Simulation summary

1. hexagonal MnLi5OF5 (P-6m2): r2SCAN+U electron band mass 0.86 m_0
2. KCmS2 (R-3m): r2SCAN+rVV10 electron band mass 0.67 m_0